Simulation summary

compound & symmetry & functional & unscreened Drude plasma frequency ħω_p [eV] & lowest plasmon energy [eV] & localized surface plasmon resonance quality factor −ε$_1$/ε$_2$ at 633 nm & solar absorptivity of the opaque material [%] & light transmittance τ$_v$ of a 10 nm layer [%] & average interband contribution to Im(ε) in the 800–2500 nm range \\
\hline
CaPdAuBi & F-43m & r²SCAN & 4.30 & 11.68 & 0.60 & 38 & 33 & 38 \\